Calculated properties

formula; symmetry; system; functional; remark; result
baddeleyite-type HfO2; -; oxygen-site nitrogen, charge +2, spin 1/2, on the O site with 3 Hf at a mean 2.08 Å, about C1 symmetry, nucleus: Hf with 6 O at 2.05 to 2.23 Å and 1 N at 2.24 Å, 2.24 Å from the atom with the most spin; DD-PBE0 on HSE06 geometries; -; ∫(ρ↑ − ρ↓) dV over the atom's Voronoi cell -0.005 electrons
the gas-phase dissociative electron attachment e⁻ + RuH2(PF3)4 → RuH2(PF3)3⁻ + PF3; -; -; ωB97M-V//ωB97X-D3(BJ); not checked against measurements; thermochemical reaction threshold ΔE(0 K) -0.34 eV
isolated O⁰–Pb⁰ atom pair; -; lowest electronic state found, relative to the separate atoms; scalar-relativistic LDA; not checked against measurements; "interatomic potential at 0.5 Å 1035.3 eV; interatomic potential at 0.6 Å 576.7 eV; interatomic potential at 0.7 Å 334.5 eV; interatomic potential at 0.8 Å 200.7 eV"
wurtzite BeO; P6_3mc, no. 186; beryllium-site zirconium; DD-RSH-CAM; -; 300 K emission peak width (FWHM) for capture of a VBM hole by the +1 charge state 0.87 eV
the aqueous cleavage of the Si-N bond of SiF3-N(SiH3)2 (a cluster model of silicon nitride) by H2SO4; -; 3 further explicit waters, etchant at 1 mol/L, its parts already together, associative path; LC-ωPBE-D3(BJ)/SMD//B3LYP-D4; "this method missed its lab check; in ωB97M-V/SMD it lies below a neighboring minimum, so is no barrier from that side"; TS3 free energy referenced to the free reactants (H transfer, 25 °C) 32.9 kJ mol⁻¹
the reaction NH3* + F* → NH2* + HF* on Si-terminated C49-TiSi2(021) (axes a < c < b); -; -; rev-vdW-DF2; -; "length of the breaking N-H bond in the transition state 1.57 Å; transition-state H–F distance for the bond being formed 1.01 Å; absolute value of the transition-state imaginary frequency, frozen slab 60 1/cm; q_Bader(ads) at the TS -0.79 e; ZPE difference between transition state and initial state -0.09 eV"
gas-phase reaction TaI5 → TaI4 + I; -; -; a collision-limit estimate on PBE0-D3(BJ) with Lindemann falloff; not checked against measurements; log10 of the upper-bound rate coefficient in s⁻¹ (300 °C, 100 Pa N2 buffer gas) -0.6
α-cristobalite SiO2(101) surface with 4.9 single silanol groups per nm²; -; Ti atom (bonded to 4 Br, and to O of the surface) of intact adsorbed TiBr4, coverage 0.61 per nm²; PBEsol ΔSCF on r2SCAN+rVV10 geometries; "its lab check passed, but had no case like this; its calibration, in a metal, may not carry over; less sure for a transition metal in a compound"; Ti 2p3/2 XPS binding energy referred to the vacuum level of the surface before adsorption and calibrated to a single measured peak 463.11 eV
an O vacancy with added S near the interface of amorphous HfO2 on amorphous InGa3Zn2O8; -; 0.7 Å into the amorphous InGa3Zn2O8 from interface 1; r2SCAN; "one site in one model; a nearby site is lower; a lower state of another sort isn't counted; a lower structure may be missing; includes a wider rearrangement of the stack; not checked against measurements"; "energy required to remove the S atom to a free neutral atom at fixed defect charge +2 2.92 eV; dissociation energy for release of a free S atom, E_F = E_VBM of a-InGa3Zn2O8 5.84 eV; detachment energy of sulfur as a free atom when the Fermi level lies at midgap of amorphous InGa3Zn2O8 4.13 eV; sulfur binding energy (positive when bound, relative to the free atom) for E_F at the bottom of the conduction band of amorphous InGa3Zn2O8 3.48 eV"
initially clean beta-Si3N4(10-10) after adsorption of 3.0 × 10¹⁴ HF molecules/cm²; -; reaction HF(g) → HF(surface, split or whole), 1.32 nm² cell; rev-vdW-DF2//r2SCAN+rVV10; "not checked against measurements; a rebuilt layer, which a real surface needn't reach"; "ΔE_r averaged over coverage from 0 to this value -4.50 eV; avg. reaction energy, initial coverage 2.3 nm⁻², final coverage as stated -4.23 eV"
free-standing Hf0.5Zr0.5O2 slab (parent phase: tetragonal P42/nmc, orientation: (100), cation layers: 8); -; indexed on a 3.6 × 3.6 × 5.2 Å cell, Hf and Zr in alternate planes, with 3 H2O taken up on each face per 37 Å² cell; r2SCAN+rVV10; "not checked against measurements; it may have no barrier to the lower form; some molecules are loosely bound and turn easily; sensitive to the arrangement of H; only metastable"; abs. face-to-face vacuum-level offset 0.01 eV
exchange reaction RuOF4(g) + AlCl3(g) → RuOClF3(g) + AlCl2F(g); -; -; ωB97X-D3(BJ); -; "Ru-Cl distance (new bond, first product) 2.20 Å; MBO of the newly formed Ru–Cl bond in product 1 1.06; q_Ru (Hirshfeld, product 1) 0.91 e; length of the newly formed Al–F bond in the second product 1.64 Å; Mayer bond index for the Al-F bond formed in the second product 1.15; Hirshfeld charge on Al in the second product 0.64 e"
zinc-blende Si0.5Ge0.5; F-43m, no. 216; silicon divacancy (V_{Si}–V_{Si}), an ordered alloy, net spin 1 μB at charge +1 and 0 μB at charge 0; DD-r2SCAN; "the same atoms are lower as another defect; it has rearranged away from the named sites; the spin is unsure; may be a broken-symmetry spin state; such values missed their lab check"; "lattice relaxation energy in charge state +1, starting from the relaxed structure of charge state 0 0.05 eV; HR factor, q = +1, starting at the q = 0 geometry 4.8; effective phonon energy at charge +1, +1/0 configuration coordinate 11 meV; lattice relaxation energy in charge state 0, starting from the relaxed structure of charge state +1 0.07 eV; HR factor, q = 0, starting at the q = +1 geometry 5.7; effective phonon energy at charge 0, +1/0 configuration coordinate 13 meV"
breakdown of CH3C(C)(CH3)NH2 already adsorbed on nickel (111) into CH3C(C)CH3* and NH2*; -; -; r2SCAN+rVV10//rev-vdW-DF2; not checked against measurements; reaction energy relative to isolated adsorbed species, without coadsorbate interactions -0.26 eV
Cu; Fm-3m, no. 225; isolated 0.72 nm thick (100) slab, 4 atomic layers, with 7.8 O atoms/nm² adsorbed in an ordered layer on the top face; r2SCAN; this method missed its lab check on elements' work functions; WF (avg. of top and bottom faces) 4.71 eV
gaseous Al(CH3CH(CH2)CH3)2(iPr-amd); -; 10 Pa in 100 Pa of N2, iPr-amd: N,N'-diisopropylacetamidinate; unimolecular rate theory on r2SCAN-D4//PBE0-D3(BJ); the same calculation in ωB97M-V missed its lab check on main-group rates; "log10(k_tot/s⁻¹) for one-step unimolecular decomposition at 100 °C -11.6; log10(k_tot/s⁻¹) for one-step unimolecular decomposition at 200 °C -6.4; log10(k_tot/s⁻¹) for one-step unimolecular decomposition at 300 °C -3.0; log10(k_tot/s⁻¹) for one-step unimolecular decomposition at 400 °C -0.6; T(k_tot = 0.01 s⁻¹) for one-step unimolecular decomposition 335 °C"